Calculated properties

Q: What does HSE06 hybrid DFT give for a vacant hafnium site in monoclinic HfO2 (P2_1/c, monoclinic) (net spin 1 μB at charge -3 and 0 μB at charge -4) (remark: one charge is never the lowest (negative U); the carrier changes its orbital on the way; the host also self-traps holes; such barriers missed their lab check, and real ones can be far lower)?
A: The Eb (Marcus), hole capture, q = -4 is 0.04 eV.